First-principles data

r2SCAN-L predicts that FeB-type HfSi in Pnma (at 2.5 GPa) has a DOS within ~0.2 eV of E_F of 0.216 states/eV per atom.
HSE06 gives TaZr₃ in No. 25 a DOS within ~0.2 eV of E_F of 0.825 states/eV per atom and an average Fermi velocity of 4.292 10⁵ m/s.